compound	symmetry	case	functional	remark	result
tetragonal Ca$_2$AgCu$_3$P$_4$	P$\bar{4}$m2	Sb atom occupying a P lattice site (site 3 of 3), 12.5% Sb doping	r2SCAN	doubtful	extinction coefficient at 589 nm 1.164
Bi2Sb2SeTe5	P2/m	-	LDA	doubtful	extinction coefficient at 589 nm 5.585
tetragonal GeS$_2$	P4$_2$/nmc	Li atom occupying a Ge lattice site, 1-in-8 replacement	rev-vdW-DF2	doubtful	extinction coefficient at 589 nm 0.383; extinction coefficient at 193 nm 1.833
rhombohedral Cu$_5$Sn	R32	-	PBEsol	doubtful: two programs disagree under PBEsol	extinction coefficient at 589 nm 3.504; refractive index at 193 nm 1.230
monoclinic Os$_2$SiGe	P2$_1$	-	r2SCAN	doubtful: two programs disagree under PBEsol	extinction coefficient at 589 nm 1.737
triclinic Si$_2$Sb$_2$Te$_3$S$_3$	P1	-	HSE06+D3(BJ)	doubtful	extinction coefficient at 589 nm 0.815
monoclinic V$_4$SeS$_3$	Pm	-	r2SCAN	doubtful: two programs disagree under PBEsol	extinction coefficient at 589 nm 2.931
orthorhombic FeRuAl$_6$	Pmn2$_1$	-	r2SCAN	doubtful: two programs disagree under PBEsol	extinction coefficient at 589 nm 1.614; refractive index at 193 nm 1.320
Ag	Im-3m	-	SCAN	doubtful	extinction coefficient at 589 nm 2.901
trigonal Sc$_2$In$_3$AlN$_6$	P31m	-	r2SCAN	doubtful	extinction coefficient at 589 nm 0.256
orthorhombic V$_2$AuS$_4$	Imm2	-	r2SCAN	doubtful: two programs disagree under PBEsol	extinction coefficient at 589 nm 2.435
pyrite-type SnO$_2$	Pa$\bar{3}$	-	WC	doubtful	extinction coefficient at 589 nm 0.220
monoclinic Au$_5$Sn	C2/m	-	r2SCAN	doubtful: two programs disagree under PBEsol	extinction coefficient at 589 nm 4.361; refractive index at 193 nm 1.486
Na2AgAsS4	Pmn21	-	revTPSS	doubtful	extinction coefficient at 589 nm 0.092
RbCsAu4AsP	F222	-	revPBE0	doubtful	extinction coefficient at 589 nm 0.000
monoclinic CoRhAs$_2$P$_2$	Pc	-	r2SCAN	doubtful: two programs disagree under PBEsol	extinction coefficient at 589 nm 1.584
tetragonal Li$_4$Rh$_2$AlGa	P$\bar{4}$m2	-	optB88-vdW	doubtful	extinction coefficient at 589 nm 3.687; refractive index at 193 nm 1.186
VS	Pnma	-	r2SCAN	doubtful: two programs disagree under PBEsol	extinction coefficient at 589 nm 3.047
ScPtCuSn	F-43m	-	r2SCAN	-	extinction coefficient at 589 nm 3.511; refractive index at 193 nm 1.539; extinction coefficient at 193 nm 2.414